First-principles data

Task: estimate the DFT (r2SCAN) result for the (010) surface plane of hafnium titanate (HfTiO$_4$) [Pc] (slab thickness = 14.8 Å).
Answer: VBM depth below vacuum 7.64 eV

Q: What does DFT (PBEsol) give for the (11-20) surface plane of thallium indium disulfide-III [P6$_3$/mmc] (slab thickness = 7.7 Å)?
A: The VBM depth below vacuum is 5.36 eV.

Task: estimate the PBE+D3(BJ) result for a freestanding sheet of In$_2$SeS [P-3m1] (thickness 1 layer) (remark: doubtful).
Answer: VBM depth below vacuum 6.09 eV

Task: estimate the DFT (PBE) result for a (11-20) thin film of thallium bismuth telluride (TlBiTe$_2$) (around 11 angstroms thick, outermost bismuth swapped out for antimony).
Answer: VBM depth below vacuum 4.27 eV